compound & space group & functional & remark & magnetic moment per atom [μB per atom] \\
\hline
orthorhombic Ti$_7$B$_{12}$ & No. 71 & r2SCAN & - & 0.00 \\
monoclinic Cu$_2$SiS$_3$ & - & r2SCAN & - & 0.00 \\
monoclinic Co$_3$TiS$_5$ & No. 8 & r2SCAN+rVV10 & - & 0.00 \\
tetragonal Fe$_4$NiPt$_2$Ga & No. 139 & r2SCAN & - & 1.59 \\
hexagonal YTiN & No. 194 & r2SCAN & the magnetic order is undecided & 0.17 \\
cubic Cu$_2$NiIn & No. 225 & r2SCAN & - & 0.00 \\
monoclinic SnGeS$_2$ & No. 4 & r2SCAN & - & 0.00 \\
orthorhombic CuMg$_2$NiO$_4$ & No. 74 & r2SCAN+U & - & 0.38 \\